{"compound": "Ag4Y5Zn", "space_group": "P4/mmm, #123", "method": "r2SCAN meta-GGA", "formation energy from the elements [eV/atom]": -0.34}